Computed values

| crystal | symmetry | system | method | result | experiment |
|---|---|---|---|---|---|
| Ca3N2 | P-1 | - | PBEsol | density 2.67 g/cm³; energy above competing phases 76 meV/atom | Ca3N2 (β, pseudohexagonal): density 2.67 g/cm³ (theoretical (X-ray) density) |
| Hg2W6V3Ti | #2 | - | r²SCAN | formation energy -0.06 eV/atom | - |
| Hf8N | #58 | (012) surface plane | r²SCAN | work function 3.48 eV | - |
| BeB2O4 | Cc | - | r²SCAN+U | shear modulus 175 GPa; Young's modulus 424 GPa | - |
| VAlSr2O6 | #225 | - | evGW0 | calculated band gap 3.15 eV | - |
| Pt8Ru8Sc15Si | #216 | - | r²SCAN | bulk modulus 163 GPa | - |
| Cu2Ni3 | #12 | - | PBEsol | density 9.39 g/cm³; states at Fermi level 1.15 per eV per atom | - |
| RbCaF3 | Pm-3m | - | r²SCAN | bulk modulus 55 GPa | bulk modulus 50.33 GPa (perovskite, 298 K, adiabatic, ultrasonic pulse) |